Simulation summary

* a free-standing (101) film of 6 cation layers cut from polar orthorhombic (Pca21) Hf0.5Zr0.5O2, polar axis c, Hf and Zr in alternate planes, bare: r2SCAN+rVV10 (remark: not checked against measurements; the k-mesh can miss a band edge) depth of the bulk conduction band minimum below the vacuum level of the positive polar face 2.05 eV, electron affinity of the P− face measured from the bulk EC 2.96 eV
* freestanding (010)-oriented HfO2 thin film 6 cation layers thick, cut from the ferroelectric orthorhombic Pca2_1 phase, polar axis along c, in-plane lattice parameters relaxed, areas refer to the as-cut cell, clean surfaces: r2SCAN+rVV10 (remark: not checked against measurements; the k-mesh can miss a band edge) electron affinity measured from the bulk EC to the mean of the two surface vacuum levels 2.94 eV
* freestanding (011)-oriented ZrO2 thin film 8 cation layers thick, cut from the ferroelectric orthorhombic Pca2_1 phase, P ∥ c, F⁻(ads) on the P+ face and substitutional F_O on the P− face, 1 of each per 38 Å² cell: HSE06 on r2SCAN+rVV10 geometries (remark: not checked against measurements; the k-mesh can miss a band edge) depth of the bulk conduction band minimum below the vacuum level of the positive polar face 3.83 eV, electron affinity of the P− face measured from the bulk EC 1.70 eV